Q: What does LDA give for InGaSe<sub>2</sub> [P6<sub>3</sub>mc] (remark: doubtful: the gap is so narrow that the bands may be inverted)?
A: The hole mass (harmonic mean over directions) is 0.088 m_e.

Task: estimate the PBE result for Na<sub>4</sub>Ag<sub>4</sub>Se<sub>2</sub>TeS [I4mm] (remark: doubtful: the gap is so narrow that the bands may be inverted).
Answer: hole mass (harmonic mean over directions) 0.153 m_e

Task: estimate the r2SCAN result for NaBi<sub>4</sub>O<sub>6</sub>I [P6/mmm] (remark: doubtful).
Answer: hole mass (harmonic mean over directions) 1.342 m_e

Task: estimate the r²SCAN+rVV10 result for a free-standing 2D crystal of ZrPI [P3m1] (number of layers: 2).
Answer: hole mass (harmonic mean over directions) 0.398 m_e

Task: estimate the PBEsol result for Y<sub>2</sub>SiGeO<sub>7</sub> [Cm].
Answer: hole mass (harmonic mean over directions) 2.855 m_e, shear modulus (Hill average) 51.80 GPa, Young's modulus (Hill average) 137.6 GPa, highest zone-centre vibration of the computed cell 1010 cm⁻¹, energy of mixing from Y2Si2O7 and Y2Ge2O7 in the C2/m structure 5.290 meV/atom and Poisson's ratio (Hill average) 0.328

Q: What does PBE+D3(BJ) give for a free-standing 2D crystal of MgZnCl<sub>4</sub> [C2/m] (1L) (remark: doubtful)?
A: The hole mass (harmonic mean over directions) is 1.127 m_e.

Q: What does rev-vdW-DF2 give for a free-standing 2D crystal of PbBr<sub>2</sub> [Pnma] (1L) (remark: doubtful)?
A: The hole mass (harmonic mean over directions) is 2.127 m_e.

Task: estimate the rev-vdW-DF2 result for W3MoS4Te4 [Pm].
Answer: hole mass (harmonic mean over directions) 1.212 m_e